First-principles data

crystal & space group & method & remark & ΔH$_f$ [eV/atom] \\
\hline
Ba$_2$CuFe$_2$P$_4$ & Ibam & GGA-PBE & - & -0.70 \\
SrAl$_2$HfO$_6$ & R32 & GGA-PBEsol & - & -3.08 \\
AsNbO$_4$ & P$\bar{1}$ & GGA-PBEsol & - & -2.08 \\
In4BSb5 & Cm & GGA-PBE & - & 0.09 \\
AgCu$_2$Pb & F$\bar{4}$3m & DFT-LDA & - & 0.28 \\
GaScN$_2$ & Cm & MACE-MPA-0+D3(BJ) (machine-learned potential) & - & -1.15 \\
KIn$_2$CP & P4mm & LAK & doubtful: it includes the strain energy of another functional's geometry & 0.31 \\
SnSi2Ge3 & Cc & GGA-PBE & - & 0.05 \\
ScInAl$_2$N$_4$ & I$\bar{4}$ & LAK & doubtful: it includes the strain energy of another functional's geometry & -1.24 \\
YGa$_4$N$_5$ & C2/m & r2SCAN meta-GGA & - & -0.48 \\
Cu$_2$Hg$_2$N & P4/mmm & DFT-LDA & doubtful: it relaxed to a cell whose proportions differ from the given one's by over 8% & 0.31 \\
Bi$_5$SbTe$_6$ & P3m1 & PBEsol+D3(BJ) & doubtful: it includes the strain energy of another functional's geometry & -0.16 \\